[r2SCAN] La2Pt4CuZn3 (P-4m2): electrons per atom (filled shells, La 5d) = 2.2, band centre from the Fermi level (filled shells, La 5d) = -3.00 eV, electrons per atom (filled shells, La 4f) = 0.2, band centre from the Fermi level (filled shells, La 4f) = -2.33 eV, electrons per atom (filled shells, Pt 5d) = 9.2, band centre from the Fermi level (filled shells, Pt 5d) = -3.35 eV
[r2SCAN] rhombohedral Sr₂Rh₃Ga (R3̄m): electrons per atom (filled shells, Rh 4d) = 8.6, band centre from the Fermi level (filled shells, Rh 4d) = -1.84 eV, electrons per atom (filled shells, Ga 4s) = 1.3, band centre from the Fermi level (filled shells, Ga 4s) = -6.76 eV, electrons per atom (filled shells, Ga 4p) = 2.4, band centre from the Fermi level (filled shells, Ga 4p) = -2.59 eV
[r2SCAN] orthorhombic TiAu₄In (Pmmm): electrons per atom (filled shells, In 5p) = 2.3, band centre from the Fermi level (filled shells, In 5p) = -4.49 eV
[r2SCAN+rVV10] CsNaPaBr6 (P-31c): electrons per atom (filled shells, Cs 5p) = 6.0, band centre from the valence band top (filled shells, Cs 5p) = -8.61 eV, electrons per atom (filled shells, Pa 6d) = 2.2, electrons per atom (filled shells, Pa 5f) = 1.8, band centre from the valence band top (filled shells, Pa 5f) = -1.31 eV, electrons per atom (filled shells, Br 4p) = 5.4
[r2SCAN] orthorhombic Y₂ScRhGa₃Sn₂ (Amm2): electrons per atom (filled shells, Ga 4s) = 1.1, band centre from the Fermi level (filled shells, Ga 4s) = -7.01 eV, electrons per atom (filled shells, Ga 4p) = 2.2, band centre from the Fermi level (filled shells, Ga 4p) = -3.64 eV, electrons per atom (filled shells, Sn 5s) = 1.3, band centre from the Fermi level (filled shells, Sn 5s) = -8.14 eV
[r2SCAN+rVV10] Hf4SiTe5 (C2/m): electrons per atom (filled shells, Hf 5d) = 3.0, electrons per atom (filled shells, Si 3p) = 3.2, band centre from the Fermi level (filled shells, Si 3p) = -3.06 eV, electrons per atom (filled shells, Te 5s) = 1.7, band centre from the Fermi level (filled shells, Te 5s) = -11.46 eV, electrons per atom (filled shells, Te 5p) = 4.4
[r2SCAN+U] tetragonal MnSbF₄ (I4₁/amd): electrons per atom (filled shells, F 2p) = 5.7, band centre from the valence band top (filled shells, F 2p) = -5.97 eV
[r2SCAN+U+rVV10] monoclinic Rb₂WCl₄F₂ (C2/m): electrons per atom (filled shells, F 2p) = 5.6, band centre from the valence band top (filled shells, F 2p) = -4.81 eV
[r2SCAN] hexagonal Hf₆CrAs₂ (P6̄2m): electrons per atom (filled shells, As 4p) = 3.7, band centre from the Fermi level (filled shells, As 4p) = -4.15 eV
[r2SCAN] AgTi2(PO4)3 (R-3c): electrons per atom (filled shells, Ag 4d) = 9.9, band centre from the valence band top (filled shells, Ag 4d) = -0.95 eV, electrons per atom (filled shells, Ti 3d) = 1.9, band centre from the valence band top (filled shells, Ti 3d) = -4.80 eV, electrons per atom (filled shells, P 3p) = 1.0, band centre from the valence band top (filled shells, P 3p) = -6.02 eV
[r2SCAN] triclinic CeHf₃O₈ (P1̄): electrons per atom (filled shells, Ce 5d) = 1.4, band centre from the valence band top (filled shells, Ce 5d) = -3.02 eV, electrons per atom (filled shells, Ce 4f) = 0.9, band centre from the valence band top (filled shells, Ce 4f) = -1.32 eV, electrons per atom (filled shells, Hf 5d) = 1.6, band centre from the valence band top (filled shells, Hf 5d) = -3.13 eV
[r2SCAN] triclinic Rb₄PdSi₂O₇ (P1̄): electrons per atom (filled shells, Rb 4p) = 6.0, band centre from the valence band top (filled shells, Rb 4p) = -10.01 eV, electrons per atom (filled shells, Pd 4d) = 8.6, band centre from the valence band top (filled shells, Pd 4d) = -1.61 eV, electrons per atom (filled shells, Si 3p) = 0.9, band centre from the valence band top (filled shells, Si 3p) = -4.56 eV
[r2SCAN] monoclinic SrYBS₄ (P2₁/m): electrons per atom (filled shells, Y 4d) = 1.7, electrons per atom (filled shells, B 2p) = 2.3, electrons per atom (filled shells, S 3p) = 4.8, band centre from the valence band top (filled shells, S 3p) = -2.54 eV
[r2SCAN+rVV10] rhombohedral PbGe₂I₆ (R3̄m): electrons per atom (filled shells, Pb 6s) = 2.0, band centre from the valence band top (filled shells, Pb 6s) = -7.08 eV, electrons per atom (filled shells, Pb 6p) = 1.6, electrons per atom (filled shells, Ge 4s) = 2.0, band centre from the valence band top (filled shells, Ge 4s) = -6.47 eV, electrons per atom (filled shells, Ge 4p) = 1.9
[r2SCAN] tetragonal ordered Ba₀.₅Ca₂.₅Zn₂ (P4/mmm): electrons per atom (filled shells, Ba 5p) = 6.0, band centre from the Fermi level (filled shells, Ba 5p) = -14.44 eV, electrons per atom (filled shells, Zn 3d) = 10, band centre from the Fermi level (filled shells, Zn 3d) = -7.13 eV
[r2SCAN] cubic Li₂PtAl (F4̄3m): electrons per atom (filled shells, Pt 5d) = 9.2, band centre from the Fermi level (filled shells, Pt 5d) = -3.62 eV, electrons per atom (filled shells, Al 3p) = 2.5, band centre from the Fermi level (filled shells, Al 3p) = -2.95 eV
[r2SCAN] orthorhombic Ba₂Ni₂Au (Immm): electrons per atom (filled shells, Ba 5p) = 6.0, band centre from the Fermi level (filled shells, Ba 5p) = -13.94 eV, electrons per atom (filled shells, Ni 3d) = 9.1, band centre from the Fermi level (filled shells, Ni 3d) = -1.23 eV, electrons per atom (filled shells, Au 5d) = 9.7, band centre from the Fermi level (filled shells, Au 5d) = -4.83 eV
[r2SCAN+rVV10] triclinic C₁₁H₉NO₂ (P1̄): electrons per atom (filled shells, C 2p) = 2.7, band centre from the valence band top (filled shells, C 2p) = -5.07 eV, electrons per atom (filled shells, H 1s) = 0.7, band centre from the valence band top (filled shells, H 1s) = -5.62 eV, electrons per atom (filled shells, O 2p) = 4.5, band centre from the valence band top (filled shells, O 2p) = -4.71 eV
[r2SCAN+U] Fe4OF7 (Cc): electrons per atom (filled shells, Fe 3d) = 6.0, band centre from the valence band top (filled shells, Fe 3d) = -4.23 eV, electrons per atom (filled shells, O 2p) = 5.1, band centre from the valence band top (filled shells, O 2p) = -3.53 eV, electrons per atom (filled shells, F 2p) = 5.7, band centre from the valence band top (filled shells, F 2p) = -5.76 eV
[r2SCAN] orthorhombic Ti₃FeN (Cmcm): electrons per atom (filled shells, Ti 3d) = 2.8, band centre from the Fermi level (filled shells, Ti 3d) = -1.91 eV, electrons per atom (filled shells, Fe 3d) = 6.9, band centre from the Fermi level (filled shells, Fe 3d) = -1.82 eV, electrons per atom (filled shells, N 2p) = 4.2, band centre from the Fermi level (filled shells, N 2p) = -5.02 eV
[r2SCAN+rVV10] rhombohedral La₈Ir₃PtTe₄ (R3̄m): electrons per atom (filled shells, Pt 5d) = 9.0, band centre from the Fermi level (filled shells, Pt 5d) = -3.63 eV, electrons per atom (filled shells, Te 5s) = 1.6, band centre from the Fermi level (filled shells, Te 5s) = -11.35 eV, electrons per atom (filled shells, Te 5p) = 4.4, band centre from the Fermi level (filled shells, Te 5p) = -3.00 eV
[r2SCAN] rhombohedral CaPdCuZn (R3m): electrons per atom (filled shells, Pd 4d) = 9.6, band centre from the Fermi level (filled shells, Pd 4d) = -3.19 eV, electrons per atom (filled shells, Cu 3d) = 9.8, band centre from the Fermi level (filled shells, Cu 3d) = -3.01 eV, electrons per atom (filled shells, Zn 3d) = 10, band centre from the Fermi level (filled shells, Zn 3d) = -7.38 eV
[r2SCAN] Ca2Pd3Ga4Ge (P-4m2): electrons per atom (filled shells, Ge 4s) = 1.3, band centre from the Fermi level (filled shells, Ge 4s) = -8.71 eV, electrons per atom (filled shells, Ge 4p) = 2.9, band centre from the Fermi level (filled shells, Ge 4p) = -3.71 eV
[r2SCAN] hexagonal Nb₂IrGa₃ (P6₃/mmc): electrons per atom (filled shells, Nb 4d) = 4.3, band centre from the Fermi level (filled shells, Nb 4d) = -2.05 eV, electrons per atom (filled shells, Ir 5d) = 8.0, band centre from the Fermi level (filled shells, Ir 5d) = -3.32 eV, electrons per atom (filled shells, Ga 4s) = 0.9, band centre from the Fermi level (filled shells, Ga 4s) = -7.84 eV